Calculations on a Ga dangling bond (backed by three N) with added H near the interface of SiO2 on the polar faces of GaN (distance from interface 1 0.7 Å, within GaN, (0001) Ga-face in contact with SiO2) with HISS (remark: one site in one model; a metastable level in HSE06; a lower structure may be missing; the passivant doesn't stay bonded at the defect; the defect moves or rebonds away from this site; its depth differs with its charge; the same calculation in HSE06 missed its lab check) yield a +2/+1 CTL relative to the GaN VBM of 2.87 eV. Calculations on an N vacancy near the interface of Al2O3 on GaN(0001) (4.1 Å into the GaN from interface 1, the Ga face, (0001), of GaN against Al2O3, at a site bonded to 4 Ga) with HISS (remark: one site in one model; the same calculation in HSE06 missed its lab check) yield a +3/+1 CTL relative to the GaN VBM of 0.90 eV, a +1/0 CTL relative to the GaN VBM of 3.49 eV and a 0/-1 CTL relative to the GaN VBM of 3.54 eV.